crystal	symmetry	system	theory	remark	electronic DOS in a window of about ±0.4 eV centered on the Fermi energy [states/eV per atom]
Se5Sn5TeZn	Pmm2	-	MGGAC	-	0.072
HfTaFe4	P-3m1	-	DFT-PBEsol	doubtful: two programs disagree under PBEsol	1.188
Ru2In3Pb	Fmmm	-	DFT-HSE06	-	0.420
AlGa5N3P3	P3m1	on the lattice of Ga5AlN3As3	PBEsol+D3	-	0.076